C6H4Cu2N2S2 (Ama2) by r²SCAN+rVV10 (remark: elastically unstable) => elastic constant (C11) 49.0 GPa, elastic constant (C12) 28.6 GPa, elastic constant (C13) 28.7 GPa, elastic constant (C22) 44.5 GPa, elastic constant (C23) 39.0 GPa, elastic constant (C33) 196 GPa
α-WB by r2SCAN => elastic constant (C11) 598 GPa, elastic constant (C12) 242 GPa, elastic constant (C13) 241 GPa, elastic constant (C33) 618 GPa, elastic constant (C44) 243 GPa, elastic constant (C66) 269 GPa
La4RuPd3 (Pmm2) by r2SCAN => elastic constant (C11) 89.5 GPa, elastic constant (C12) 60.9 GPa, elastic constant (C13) 48.8 GPa, elastic constant (C22) 84.0 GPa, elastic constant (C23) 67.1 GPa, elastic constant (C33) 95.7 GPa
LaCrOS2 (Pnma, #62) by r2SCAN => elastic constant (C44) 44.6 GPa, elastic constant (C55) 41.4 GPa, elastic constant (C66) 57.3 GPa